First-principles data

At the PET-MAD-S 1.6 (machine-learned potential) level, Pb2Cd2S3Se (space group R-3m) shows a G_VRH of 27.16 GPa, an isotropic Young's modulus in the Voigt–Reuss–Hill (VRH) scheme of 71.35 GPa, an elastic tensor component C11 of 93.89 GPa, an elastic tensor component C12 of 48.08 GPa, an elastic tensor component C13 of 47.54 GPa and an elastic tensor component C33 of 99.87 GPa.